compound & symmetry & case & functional & remark & result \\
\hline
Ti & P6$_3$/mmc, hexagonal & cleavage along the (11$\bar{2}$0) plane, fracture between adjacent planes of atoms initially 1.47 Å apart & r2SCAN meta-GGA & not checked against measurements; in r2SCAN the structure is unstable, or nearly so, even before it's strained; r2SCAN probably overstates the clean faces' magnetism & σ$_{max}$ of the rigid traction–separation curve 20.9 GPa; crack opening at the maximum of the traction–separation curve 0.65 Å \\
the reaction Si2Cl6* → SiCl2SiCl3* + Cl* on Si-terminated Mo3Si(110) precovered with 14.8 F per nm² & - & 1.35 nm² cell & harmonic transition-state theory on rev-vdW-DF2 & this method missed its lab check on clean surfaces' barriers; the surface itself rearranges; the layer rearranges into a lower form than its reference; the layer has a lower arrangement that the search missed; counts from the reactant's rearranged layer; the top may be too high, as its layer is in a higher form than the reactant's; may include a further rebuilding of the surface; a lower path may have been missed; may be too fast, as any rise to the separated fragments isn't counted & log10 k$_f$(200 °C) in s⁻¹ -14.1; log10 k$_f$(300 °C) in s⁻¹ -9.6; log10 k$_f$(400 °C) in s⁻¹ -6.5 \\